DFT results

RPBE gives the θ-CuAl2 (112)[1-10] symmetric tilt grain boundary with Mo replacing Al (1.21 solute atoms per nm²) (remark: not checked against measurements; may include another fault beside the boundary; a lower structure may exist) a segregation energy from the same sort of site in bulk CuAl2 (negative if bound) (most stable site) of -0.70 eV.